Simulation summary

Within r2SCAN+rVV10, Nb6FeSb2 (P-62m) (on the lattice of Zr6FeSb2) is found to have an electronic density of states near the Fermi level (within about 0.2 eV) of 0.827 states/eV per atom. Within PBEsol, SrLaRu2Ge2 (P4mm) (+6.75% shear strain between [100] and [001]) is found to have an electronic density of states near the Fermi level (within about 0.2 eV) of 0.744 states/eV per atom, a strain-induced change in total energy of 7.490 meV/atom and a shear stress σs of 1.571 GPa. Within PBEsol, Hf2Pt3Cu3 (Pmmm) (at 1.5 GPa) is found to have an electronic density of states near the Fermi level (within about 0.2 eV) of 0.707 states/eV per atom. MgScS2 (R-3m) was studied in HSE06, where its electronic density of states near the Fermi level (within about 0.2 eV) equals 0.333 states/eV per atom, its average Fermi velocity equals 5.756 10⁵ m/s, its Hill-averaged shear modulus GH equals 59.01 GPa, its Young's modulus (Voigt–Reuss–Hill average) equals 145.8 GPa, its elastic tensor component C11 equals 169.2 GPa and its elastic tensor component C12 equals 49.84 GPa. Within rev-vdW-DF2, NbPtS2Se2 (Pm) is found to have an electronic density of states near the Fermi level (within about 0.2 eV) of 0.522 states/eV per atom. Co2PtNi (Pmmm) was studied in PBEsol+SOC, where its electronic density of states near the Fermi level (within about 0.2 eV) equals 1.141 states/eV per atom, its maximum site-projected spin moment equals 1.719 Bohr magnetons and its maximum on-site orbital magnetic moment (absolute value) equals 0.093 Bohr magnetons. Within r2SCAN, Y3CoZn2Al3 (P-62m) is found to have an electronic density of states near the Fermi level (within about 0.2 eV) of 0.858 states/eV per atom. Within r2SCAN, Hf5Os4Co (P4/mmm) (+3% biaxial strain in the (001) plane) (remark: doubtful) is found to have an electronic density of states near the Fermi level (within about 0.2 eV) of 0.300 states/eV per atom. Within MS-PBEl, yttrium antimonide (YSb) (Pm-3m) (on the lattice of LaSb) is found to have an electronic density of states near the Fermi level (within about 0.2 eV) of 0.755 states/eV per atom. Within r2SCAN, Nb5Te4 (I4/m) (+0.5% biaxial strain in the (001) plane) is found to have an electronic density of states near the Fermi level (within about 0.2 eV) of 0.561 states/eV per atom, a strain-induced change in total energy of 0.450 meV/atom and an average of the two in-plane principal stresses (tension taken as positive) of 0.839 GPa. TiRu4Ge3 (Pmmm) was studied in PBEsol, where its electronic density of states near the Fermi level (within about 0.2 eV) equals 0.203 states/eV per atom. Within HSE06, Ni3AgSn3 (Cm) (on the lattice of Ni3CuSn3) is found to have an electronic density of states near the Fermi level (within about 0.2 eV) of 0.362 states/eV per atom.